DFT results

Crystal & Symmetry & Theory & Electron effective mass [m_e] \\
\hline
NiTcF$_{6}$ (nickel technetium fluoride) & #148 & r2SCAN+U & 15.00 \\
O$_{8}$SV$_{2}$ & #62 & r2SCAN+rVV10 & 1.60 \\
RuMo$_{2}$S$_{4}$ (ruthenium molybdenum sulfide) & #2 & r2SCAN & 0.62 \\
Cs$_{3}$Rb$_{3}$ZnF$_{8}$ (cesium rubidium zinc fluoride) & #166 & r2SCAN & 0.62 \\
MgB$_{4}$ (magnesium boride) & #62 & r2SCAN & 0.48 \\
monoclinic O$_{4}$Pr$_{2}$SiTe & - & r2SCAN & 1.90 \\
Ag$_{3}$Br$_{2}$Cl$_{6}$U & #12 & r2SCAN+U & 16.00 \\
As$_{6}$O$_{11}$Sr$_{2}$ & #1 & r2SCAN & 2.80 \\
C16H14BaO8 & C2/c & r2SCAN+rVV10 & 16.00 \\
low-temperature GaLiO$_{6}$Si$_{2}$ clinopyroxene & - & r2SCAN & 0.47 \\
CePmCl5 & P21/m & r2SCAN+U & 19.00 \\
Sr$_{4}$RuNbO$_{8}$ (strontium ruthenium niobium oxide) & #65 & r2SCAN & 6.30 \\
CsRb3Tl2Br6 & C2/m & r2SCAN+rVV10 & 0.62 \\
SrSn$_{2}$Se$_{3}$ (strontium tin selenide) & #26 & r2SCAN+rVV10 & 0.23 \\
ClI$_{3}$ & #36 & r2SCAN+rVV10 & 3.00 \\
LaZnBiO & P4/nmm & r2SCAN & 0.19 \\
Bi$_{2}$MgS$_{4}$ (bismuth magnesium sulfide) & #166 & r2SCAN+rVV10 & 0.30 \\
RbPu$_{2}$F$_{7}$ (rubidium plutonium fluoride) & #65 & r2SCAN & 15.00 \\
RbLuMo$_{2}$O$_{8}$ (rubidium lutetium molybdenum oxide) & #164 & r2SCAN & 1.70 \\
Li$_{2}$TcO$_{3}$ (lithium technetium oxide) & #15 & r2SCAN & 15.00 \\
Cs6HBr5 & C2/m & r2SCAN+rVV10 & 0.71 \\
C10H20O4 & P-1 & r2SCAN+rVV10 & 1.80 \\
YAgTe$_{2}$ (yttrium silver telluride) & #113 & r2SCAN+rVV10 & 0.54 \\
Cs$_{2}$TlTcCl$_{6}$ (cesium thallium technetium chloride) & #225 & r2SCAN+rVV10 & 8.30 \\
AsBa$_{2}$F$_{7}$ & #15 & r2SCAN & 3.20 \\
NASICON-type O$_{12}$P$_{3}$Ti$_{2}$Tl & - & r2SCAN & 11.00 \\
Li$_{3}$VO$_{4}$·8H$_{2}$O & #1 & r2SCAN+rVV10 & 24.00 \\
anatase HfO$_{2}$ & #141 & r2SCAN & 0.64 \\
Br$_{6}$GeMgNa$_{2}$ & #146 & r2SCAN+rVV10 & 0.87 \\
BCCl$_{2}$NSr$_{3}$ & #62 & r2SCAN & 0.63 \\
Rb2KHTe & P4/mmm & r2SCAN+rVV10 & 0.46 \\
Mn$_{2}$O$_{13}$P$_{4}$ & #20 & r2SCAN+U & 6.20 \\